DFT results

According to DFT-PBEsol, PbSn<sub>2</sub>Te<sub>3</sub> (100) [Immm] (9.0 Å film) has an E<sub>vac</sub> − E<sub>VBM</sub> of 4.48 eV.
At the optB86b-vdW level, PtGaGe (110) [F-43m] (4.2 Å film) shows an average DOS within approximately ±0.2 eV of the Fermi level of 0.395 states/eV per atom.